First-principles data

1. orthorhombic FeMnCo₂Sc₂Ge₄ (C222, no. 21): PBEsol+SOC (remark: not the ground state) largest orbital moment on one atom, in size 0.106 μB
2. trigonal ReNb₂ZrS₈ (P3m1, no. 156), (0001) plane strained biaxially by +1.6%: r²SCAN+SOC largest orbital moment on one atom, in size 0.016 μB
3. tetragonal RuLiBr₄ (I4̄, no. 82): PBEsol+SOC largest orbital moment on one atom, in size 0.283 μB
4. BaMnFeP2 (I-4m2): PBEsol+SOC (remark: doubtful) largest orbital moment on one atom, in size 0.044 μB